At the MACE-MPA-0 (machine-learned potential) level, Cu1 Ni3 Si2 [P6/mmm, hexagonal] (remark: without LO-TO splitting) shows an ω_max(Γ) of 390 cm⁻¹.

According to r2SCAN meta-GGA, ordered Hf0.5Zr1.5Ag [P4mm, tetragonal] (remark: without LO-TO splitting) has an ω_max(Γ) of 205 cm⁻¹.